Computed values

Ca substituting for Mg (site 2 of 2) in Mg2ScWO6 [R3] (1 in 8) was studied in GGA-PBEsol, where its ΔE_sub equals -0.56 eV.

Within GGA-PBEsol, the point defect Ge_{Sn} (site 3 of 3) in Mg6Sn5Bi [C2/m] (1/10 substitution) is found to have a ΔE_sub of 0.23 eV.

Within r²SCAN, the point defect Ca_{Pd} (site 3 of 3) in vysotskite (palladium monosulfide) [P4_2/m] (1/16 substitution) is found to have a ΔE_sub of -2.60 eV.

Cd substituting for Al in InAl2 [P-3m1] (1 in 18) was studied in SCAN (remark: doubtful: it includes the strain energy of another functional's geometry), where its ΔE_sub equals 0.06 eV.

Within HSE, the point defect Rh_{Ge} in alpha-germanium(II) telluride [R3m] (1/16 substitution) (remark: doubtful: it includes the strain energy of another functional's geometry) is found to have a ΔE_sub of 0.14 eV.

Within GGA-PBEsol, the point defect Cd_{Al} in Zr6AlC4 [P2_1/m] (1/4 substitution) is found to have a ΔE_sub of 0.85 eV.

The point defect Pb_{In} (site 4 of 6) in In6PAs4Sb [P3m1] (1/18 substitution) was studied in r²SCAN (remark: doubtful), where its ΔE_sub equals 1.21 eV.

The point defect Al_{Pt} (next to 8 Cu and 4 Pt) in Pt5PdCu6 [P2/m] (1/10 substitution) was studied in PET-OMat-S (machine-learned potential), where its ΔE_sub equals -1.85 eV.

The point defect Ni_{Pd} in LaYPd2 [P4/mmm] (1/16 substitution) was studied in HSE (remark: doubtful: it includes the strain energy of another functional's geometry), where its ΔE_sub equals 1.40 eV.

The point defect Bi_{Zr} in zirconium pentatelluride (ZrTe5) [Cmcm] (1/6 substitution) was studied in HSE06+D3(BJ) (remark: doubtful), where its ΔE_sub equals 4.30 eV.

The point defect Li_{Pt} in Cu3Au-type PtCu3 (1/8 substitution) was studied in GGA-PBEsol, where its ΔE_sub equals 0.27 eV.

The point defect N_{B} in Pt3B2 [R-3c] (1/16 substitution) was studied in r²SCAN+rVV10+SOC, where its ΔE_sub equals 3.96 eV.

Within HSE, the point defect Ag_{Si} in zircon (ZrSiO4) (1/6 substitution) (remark: doubtful: it includes the strain energy of another functional's geometry) is found to have a ΔE_sub of 13.51 eV.

Within r²SCAN, Hg substituting for In in HfCoPtIn [R3m] (1 in 8) is found to have a ΔE_sub of 1.04 eV.

The point defect Ga_{Ge} in Li2PbGeCl6 [R3] (1/4 substitution) was studied in MACE-MPA-0 (machine-learned potential), where its ΔE_sub equals 0.12 eV.

Ta substituting for Sr in tetragonal SrHfO3 [I4/mcm] (1 in 8) was studied in LDA (remark: doubtful: it includes the strain energy of another functional's geometry), where its ΔE_sub equals 7.57 eV.

Within LDA, the point defect Sn_{Bi} (site 2 of 4) in La4Ni3Bi8 [P-4m2] (1/16 substitution) (remark: doubtful: it includes the strain energy of another functional's geometry) is found to have a ΔE_sub of 0.37 eV.

Within MACE-MPA-0 (machine-learned potential), potassium substituting for rubidium in Cs3RbCu2As2 [#6] (1/4 substitution) is found to have a ΔE_sub of -0.02 eV.

Pb substituting for V in A15 V3Ir [Pm-3n] (1 in 24) was studied in GGA-PBEsol, where its ΔE_sub equals 2.75 eV.

The point defect Te_{Se} (site 2 of 3) in ordered InSe0.5S0.5 [P3m1] (1/9 substitution) was studied in HSE06+D3(BJ), where its ΔE_sub equals 0.62 eV.

Within HSE, the point defect Sn_{Ti} (next to 3 C) in Ti5Al2C2N [R-3m] (1/20 substitution) is found to have a ΔE_sub of 4.56 eV.

Within r²SCAN, Pb substituting for Cu in BaCu2O2 [I41/amd] (1 in 12) is found to have a ΔE_sub of 1.14 eV.

Within LDA, Mn substituting for Rh in CaAgRhH6 [F-43m] (1 in 4) (remark: doubtful: it includes the strain energy of another functional's geometry) is found to have a ΔE_sub of 2.38 eV.

Within rVV10, S substituting for Ge in GeAs2Te4 [R-3m] (1 in 4) is found to have a ΔE_sub of 0.96 eV.